DFT results

With PET-MAD-S 1.6 (machine-learned potential), we obtain for Ta3MoN2 [P3m1] a ΔHf of -0.74 eV per atom.

Calculations on hexagonal SrNiO3 [P6_3mc] with r2SCAN yield a ΔHf of -1.96 eV per atom.

With PBEsol, we obtain for tetragonal Sr2TiPt4Ga3 [P-4m2] a ΔHf of -0.82 eV per atom.

Calculations on Ca2HfS4 [Pbam] with mBEEF (remark: doubtful: it includes the strain energy of another functional's geometry) yield a ΔHf of -2.08 eV per atom.

With r2SCAN, we obtain for CrPdNi6 [P4/mmm] (remark: doubtful: it includes the strain energy of another functional's geometry) a ΔHf of 0.06 eV per atom.

Calculations on tetragonal CoIrSi4 [P4/mmm] with r2SCAN yield a ΔHf of -0.47 eV per atom.

Calculations on Rb2NbBr2I4 [I4/mmm] with rVV10 (remark: doubtful: it includes the strain energy of another functional's geometry) yield a ΔHf of -1.37 eV per atom.

Calculations on tetragonal Fe2ZnAl [I4/mmm] (FM spin arrangement) with HSE06 (remark: doubtful: it includes the strain energy of another functional's geometry) yield a ΔHf of -0.06 eV per atom.

With vdW-DF2, we obtain for V3Ti2Se7Te3 [P3m1] (remark: doubtful: it includes the strain energy of another functional's geometry) a ΔHf of -0.65 eV per atom.

Calculations on rhombohedral CuAlTe2 [R3m] with GAM (remark: doubtful: it includes the strain energy of another functional's geometry) yield a ΔHf of 0.11 eV per atom.

Calculations on trigonal Y2Pt4CdGa [P-3m1] with HSE06 (remark: doubtful: it includes the strain energy of another functional's geometry) yield a ΔHf of -1.09 eV per atom.

Calculations on triclinic Mg2SiGeP2As2 [P1] (P1 atomic arrangement with 50% mixed pairs) with MS1 (remark: doubtful: it includes the strain energy of another functional's geometry) yield a ΔHf of -0.39 eV per atom.